{"compound": "tetragonal SrTiO3", "system": "Ti-site Pd, charge -1, spin 1/2, about C1 symmetry, nucleus: O with 1 Ti at 1.93 Å, 1 Pd at 2.00 Å and 4 Sr at 2.65 to 2.83 Å, 2.0 Å from the atom with the most spin", "method": "r²SCAN on HSE06 geometries", "remark": "some of the distortion may be the host's own", "eQV_zz/h at the ¹⁷O nucleus [MHz]": -5.78, "Voronoi spin population of the atom [electrons]": 0.018}
{"compound": "sinoite (Si2N2O)", "system": "N-on-O antisite complexed with an O-on-N antisite, in its lowest form at each charge", "method": "HSE06", "remark": "not checked against measurements", "ε(0/-2) − E_VBM at ΔV/V = -1.5% (hydrostatic) [eV]": 5.015, "ε(0/-2) − E_VBM at ΔV/V = +1.5% (hydrostatic) [eV]": 4.993, "ε(0/-2) − E_VBM at -2% biaxial (001) strain [eV]": 4.953, "ε(0/-2) − E_VBM at +2% biaxial (001) strain [eV]": 5.136, "Fermi level above EV at which the stable charge state changes between 0 and -2, at -1% strain under uniaxial stress along [100] [eV]": 4.937, "Fermi level above EV at which the stable charge state changes between 0 and -2, at +1% strain under uniaxial stress along [100] [eV]": 5.050}
{"compound": "RuSi", "space_group": "Pm-3m", "system": "in shear on (110) along [001], other stresses relaxed", "method": "r2SCAN", "volume strain εV under 1.4% applied shear strain [%]": 0.0, "volume strain εV under 3.5% applied shear strain [%]": 0.1, "volume strain εV under 7% applied shear strain [%]": 0.4, "volume strain εV under 10.5% applied shear strain [%]": 0.9}
{"compound": "pristine Pt(111)", "system": "surface Pt atom (bonded to 9 Pt, and to Cl and Ta of the adsorbate; 0.2 Å above the adsorbate-free surface's top heavy atom) beside the adsorbed product of the step TaCl5 → TaCl4* + Cl*, coverage 0.94 per nm²", "method": "r²SCAN+rVV10", "remark": "the program warned about the relaxation's electronic state; the product may have lower forms", "shortest Pt–Pt bond [Å]": 2.77, "maximum Pt–Pt bond length [Å]": 2.91, "Pt–Cl bond length to the adsorbate [Å]": 2.50, "Pt–Ta bond length to the adsorbate [Å]": 2.91}
{"compound": "HfS2 (P-3m1) with Ta on 2.08% of the Hf sites (3.1×10²⁰ cm⁻³)", "system": "bulk layered crystal, periodic array of neutral dopants, at the undoped r2SCAN+rVV10 lattice, no spin-orbit coupling", "method": "r²SCAN on r²SCAN+rVV10 geometries", "remark": "not checked against measurements; its carriers are neither clearly free nor bound; the conduction band edge is ill-defined", "energy change from undoped to doped crystal for the lowest majority-spin sublevel of the conduction band minimum [eV]": -0.218, "spectral weight of the lowest level arising from conduction-band-edge splitting in the majority-spin channel [%]": 13, "shift of the second-lowest majority-spin component of the split CBM relative to the undoped CBM [eV]": -0.161, "percentage spectral weight of the second-lowest split CBM level, majority-spin channel [%]": 29, "ΔE on doping of the third-lowest level into which the CB edge splits, majority spin [eV]": 0.049, "spectral weight of the third-lowest component of the split conduction band edge, spin majority [%]": 52}
{"compound": "amorphous In-Ga-Zn-O (In:Ga:Zn = 5:1:3)", "system": "Zn atom (bonded to 5 O; 3.47 Å from the defect) at an O vacancy holding one H (charge +1; as H on metal; the missing O was bonded to 2 In and 2 Zn; nearest metals Zn at 1.8 Å, In at 2.2 Å, In at 2.2 Å, Zn at 2.9 Å and Zn at 3.5 Å)", "method": "r2SCAN", "remark": "such values missed their lab check; a learned potential made the glass", "nuclear quadrupole coupling constant C_Q of ⁶⁷Zn [MHz]": -15.4, "EFG asymmetry parameter η": 0.89}
{"compound": "the asymmetric 35.4° grain boundary (1 -4 1)/(-11 -4 5) (Σ27) in fcc Al", "method": "r2SCAN", "Vxs/A [Å]": 0.44}
{"compound": "single Nb_ad on clean NiSi(010) (standard Pnma setting, b shorter than a and c)", "method": "rev-vdW-DF2", "remark": "the same calculation in r2SCAN+rVV10 missed its lab check on barriers; the adatom is only metastable, as it can enter the surface; probably depends on the cell's size; the thin slab distorts; the surface is metastable, as it has a lower form", "Ea for hopping along the second-fastest diffusion direction [eV]": 2.495}